crystal & functional & remark & Eb of the adatom relative to the free atom (negative = bound) [eV] \\
\hline
Ir/wurtzite ZnO(10-10) (single adatom, bare surface) & HSE06+D3(BJ)//r2SCAN+rVV10 & the same calculation in r2SCAN+rVV10 missed its lab check on metal adatoms; the adatom is metastable, as it's lower once it enters or rearranges the surface & -2.626 \\
a single V adatom on Al(111) & RPBE & the same calculation in r2SCAN+rVV10 missed its lab check on metal adatoms & -2.686 \\